First-principles data

crystal  symmetry  case  functional  remark  result
wurtzite GaN with 25% Ca and 25% Ti on the cation sublattice  -  no applied stress, one SQS realization with cell contents Ga$_{24}$Ca$_{12}$Ti$_{12}$N$_{48}$  HSE06  the same calculation in r2SCAN+rVV10 missed its lab check  optical dielectric constant normal to the c-axis 5.58; ε$_∞$,∥ 5.64
wurtzite GaN  -  vacancy–P defect pair ($\mathrm{Va_{N}}$–$\mathrm{P_{N}}$), charge 0, spin 1/2, about Cs symmetry, nucleus: Ga with 2 N at 1.96 Å, 1 P at 2.26 Å and 1 Ga at 2.65 Å, 3.15 Å from the atom with the most spin  HSE06  -  ⁶⁹Ga quadrupolar coupling constant C$_Q$ 14.6 MHz; EFG asymmetry parameter η 0.03; ∫(ρ↑ − ρ↓) dV over the atom's Voronoi cell 0.142 electrons; local s-channel spin population (PAW-sphere projection) 0.050 electrons; net p-electron spin within the atom's projector augmented-wave sphere 0.049 electrons; atomic d spin population ρ$_d$ (PAW sphere) 0.007 electrons
clean (110) surface of tungsten  -  reaction SiH2I2 → SiHI* + H* + I* (in which further bonds part too), 10 Pa gas pressure, 1.13 nm² cell  transition-state theory on optB88-vdW//r2SCAN+rVV10  r2SCAN+rVV10 missed its lab check on sticking probabilities; a lower, reacted state exists; an upper limit; no saddle was found  log10 of the reactive sticking coefficient at 250 °C 0.0
a-Ga$_2$O$_3$  -  O atom (bonded to 3 Ga at 1.83 to 1.90 Å) (the lower in coupling of 2 such), quenched structure 4, no defects  r2SCAN with semicore states  such values missed their lab check; a learned potential made the glass  ¹⁷O quadrupole coupling constant (C_Q) 4.98 MHz
the gas-phase protolysis CoCp2 + HCOOH → Co(HCOO)Cp + CpH  -  -  ωB97X-D3(BJ)  -  activation entropy at 298 K and 1 bar (from separated reactants, quartet path) -132.3 J/(mol K); zero-point contribution to the activation enthalpy (from separated reactants, quartet path) -12.5 kJ/mol
thiophene adsorbed on fluorinated monoclinic HfO2(-111), with 18.3 F per nm²  -  molecular adsorption, coverage 0.76 nm⁻²  rev-vdW-DF2//r2SCAN+rVV10  not checked against measurements; the surface is metastable, as it has a lower form; a bond of the surface opens  adsorption energy E$_{ads}$ (negative = exothermic) -0.47 eV
CHCHCHCHC(ads) → CCHCHCHC(ads) + H(ads) on the Ru(0001) surface  -  -  harmonic transition-state theory on rev-vdW-DF2  this method missed its lab check on barriers  200 °C forward rate constant, log10(k/s⁻¹) 12.3; 300 °C forward rate constant, log10(k/s⁻¹) 12.5; 400 °C forward rate constant, log10(k/s⁻¹) 12.6; 300 °C reverse rate constant per site at unit coverages, log10(k/s⁻¹) 8.1
beta-Si3N4  P63/m  interstitial Ti, charge 0, spin 1, about Ci symmetry, nucleus: Si with 4 N at 1.73 to 1.74 Å, 3.47 Å from the atom with the most spin, mean of 2 alike, the higher in isotropic coupling's size of 2 such  r2SCAN on HSE06 geometries  this charge is never the stable one  ∫(ρ↑ − ρ↓) dV over the atom's Voronoi cell 0.009 electrons
oxygen vacancy in low-density amorphous InGaZnO$_4$ (5.53 g/cm³)  -  Δμ = 0 relative to ½O$_2$, E$_F$ = CBM, sample 7 with 168 atoms  DD-PBE0  a learned potential made the glass; not checked against measurements  combined formation (lowest) and long-range migration energy, E$_f$ + E$_b$, in the +2 charge state 5.03 eV
bare C54-TiSi2(001)  -  surface Ti atom (bonded to H and 8 Si, and to C and Al of the adsorbate; 0.1 Å above the adsorbate-free surface's top heavy atom) beside intact adsorbed AlMe2(OiPr), coverage 0.64 per nm²  r2SCAN+rVV10  the thin slab distorts; the surface is metastable, as it has a lower form; a bond of the surface opens  bond distance R(Ti–H) 2.15 Å; minimum bond distance r$_{min}$(Ti–Si) 2.52 Å; d$_{max}$(Ti–Si) 2.93 Å; d(Ti–C_ads) 2.65 Å; d(Ti–Al_ads) 3.01 Å
an isolated pair of neutral Ne and Fe atoms  -  lowest electronic state found, head-on collision, by centre-of-mass energy  scalar-relativistic Hartree-Fock  not checked against measurements  distance of closest approach at 1000 eV 0.4043 Å; distance of closest approach at 3000 eV 0.2576 Å
neutral Se atom interacting with a neutral Pd atom in vacuum  -  head-on approach along the lowest potential curve found, at the stated c.m. energy  scalar-relativistic ωB97M-V  not checked against measurements  distance of closest approach at 1 eV 1.802 Å; distance of closest approach at 3 eV 1.719 Å; distance of closest approach at 10 eV 1.561 Å; distance of closest approach at 30 eV 1.361 Å; distance of closest approach at 100 eV 1.115 Å; distance of closest approach at 300 eV 0.889 Å
amorphous InGaZnO_x (In/Ga/Zn molar ratio 2/1/1)  -  O atom (bonded to 4 In; 3.79 Å from the defect) at an O vacancy holding one H (charge -1; as H on metal; the missing O was bonded to 3 In and 1 Zn; nearest metals In at 2.0 Å, In at 2.1 Å, Zn at 2.3 Å, In at 2.5 Å and Zn at 3.3 Å)  HSE06 on r2SCAN geometries  such values missed their lab check; a learned potential made the glass; it may ionize in a larger cell; metals trap two of the electrons, and in HSE06 such forms are almost never as stable as charge +1; includes a lasting rearrangement of the glass; the sign means little, as η is near 1  ¹⁷O quadrupole coupling constant (C_Q) 2.47 MHz
bare silicon (001) surface with a 2×1 reconstruction  -  band of the Si-Si stretch of SiH3 bonded to Si (mixed with the motion of the slab's own bonds; one mode per cell) at the reacting site after the step SiH4(g) → SiH3* + H* (at the two atoms of one dimer (bare Si and bare Si)), lateral cell size 2.4 nm²  rev-vdW-DF2  the product may have lower forms  harmonic normal-mode frequency 448 cm⁻¹
CH$_3$C(CH$_2$)OH(ads) → CH$_3$C(CH)OH(ads) + H(ads) on the Mo(110) surface  -  -  harmonic transition-state theory on RPBE//rev-vdW-DF2  -  200 °C forward rate constant, log10(k/s⁻¹) 9.9; 300 °C forward rate constant, log10(k/s⁻¹) 10.6; 400 °C forward rate constant, log10(k/s⁻¹) 11.0; 300 °C reverse rate constant per site at unit coverages, log10(k/s⁻¹) 4.7; log10 of the reaction probability per gas-surface collision at 300 °C -1.5
bare TiN(100)  -  reaction BuSH → SBu* + H* (by S-H scission, with the H going to the surface's N; BuSH = butanethiol), 1.16 nm² cell  RPBE//r2SCAN+rVV10  not checked against measurements  reaction energy before product desorption, relative to the separated reactants 0.32 eV